Simulation summary

1. GeBi3SbS7 (space group P3m1): LDA theoretical E<sub>g</sub>^dir 0.415 eV
2. SnSi2 (space group C2/m): GGA-PBEsol volume 23.9 Å³/atom